K2PdH4 (I4/mmm), electrons
functional: r2SCAN with spin–orbit coupling
highest power factor over relaxation time (300 K): 10 ×10¹⁰ W/(m K² s)
highest power factor over relaxation time (600 K): 32 ×10¹⁰ W/(m K² s)
highest power factor over relaxation time (900 K): 56 ×10¹⁰ W/(m K² s)

NiMnP2O7 (C2)
functional: r2SCAN+U
rms displacement at 298 K (P, a): 0.069 Å
rms displacement at 298 K (P, b): 0.070 Å
rms displacement at 298 K (P, c): 0.065 Å
rms displacement at 298 K (O, a): 0.097 Å
rms displacement at 298 K (O, b): 0.093 Å
rms displacement at 298 K (O, c): 0.095 Å

TaH (Cccm)
functional: r²SCAN
formation energy: -0.21 eV/atom

Li2NiW2O8 (P-1), at T = 300 K
functional: r2SCAN+U
cubic forces at classical thermal displacements percent of harmonic: 15
four phonon percent of heat carrying phonons scattering: 7
tunnelling percent of conductivity: 7

KCrS2 (R-3m)
functional: r²SCAN
rms displacement along one axis at 298 K (K): 0.115 Å
rms displacement along one axis at 298 K (Cr): 0.076 Å
rms displacement along one axis at 298 K (S): 0.082 Å

P2Se (P21/m), at T = 300 K
functional: r2SCAN+rVV10
median free path (heat carriers): 38 nm
median speed (heat carriers): 2.5 km/s
median lifetime (heat carriers): 13 ps

Ga4Al2O9 (P-3c1)
functional: r²SCAN
electronic permittivity: 3.66
ionic permittivity: 9.05
refractive index: 1.91
birefringence: 0.025
reflectance below the gap: 0.098
electronic polarisability: 15.6 Å³ per formula unit

Ca2LaTaO6 (Pc)
functional: r²SCAN
remark: signs depend on the cell's orientation
piezoelectric stress coefficient (e31): -0.33 C/m²
piezoelectric stress coefficient (e32): 0.47 C/m²
piezoelectric stress coefficient (e33): -0.12 C/m²
piezoelectric stress coefficient (e35): 0.46 C/m²